First-principles data

CdCu₂ Laves phase (P6₃/mmc), relaxed using the r2SCAN functional by LAK + Boltzmann transport with a constant mean free path (remark: the same calculation in r2SCAN missed its lab check) → single-band carrier concentration at 295 K from the absolute value of the mean RH 9.44 ×10²² cm⁻³, ratio of Hall mobility to mean free path (in nm) at 295 K 0.685 cm2/V·s
IrSrGe₃ (I4mm), relaxed using the r2SCAN functional by r2SCAN+SOC + Boltzmann transport with a constant mean free path (remark: the same calculation in r2SCAN missed its lab check; the mean Hall coefficient's sign depends on the scattering that is assumed) → single-band carrier concentration at 295 K from the absolute value of the mean RH 34.5 ×10²² cm⁻³, ratio of Hall mobility to mean free path (in nm) at 295 K 0.0904 cm2/V·s